Simulation summary

At the HISS level, CaMnRuSi₂ (100) in I-4m2 (slab thickness = 7.9 Å) (remark: doubtful: it includes the strain energy of another functional's geometry) shows an E_surf of 1.59 J/m².
At the r²SCAN+SOC level, Pd₂AuSi₄ (11-20) in R-3m (slab thickness = 9.7 Å) shows an electronic DOS in a window of about ±0.2 eV centered on the Fermi energy of 0.338 states/eV per atom.